orthorhombic N2RuTa (Pmm2, no. 25)
functional: GGA-PBEsol
mean density of states in a window of roughly ±0.2 eV centred on E_F: 0.409 states/eV per atom
mean magnitude of the group velocity on the Fermi surface: 4.033 10⁵ m/s
direction-averaged ω_p: 4.446 eV
ρ × λ (directional average): 11.91 10⁻¹⁶ Ω m²

Sc3Ag2Zn (P4/mmm)
functional: MACE-MPA-0 (machine-learned potential)
min. optical phonon freq. at Γ (imag. as negative): 76.91 cm-1